* monoclinic HfO2 (P21/c), Al on Hf's site next to a vacancy of O, charge 0, spin 1/2, on the O site with 3 Hf at a mean 2.08 Å, about C1 symmetry, nucleus: Hf with 6 O at 2.03 to 2.22 Å, with the most spin: DD-PBE0 on HSE06 geometries (remark: hardly checked against measurements for such a metal; the orbital term is left out, and may be large; the isotropic part lacks core polarization) ¹⁷⁷Hf isotropic hyperfine parameter a_iso 208 MHz, dipolar ¹⁷⁷Hf hyperfine coupling constant T (A∥ = a_iso + 2T) 14.1 MHz